crystal; case; method; ionization energy [eV]
NbOBr2 (niobium oxydibromide); In incorporated on the Nb sublattice in a sheet, 1 in 8; r²SCAN+SOC; 5.8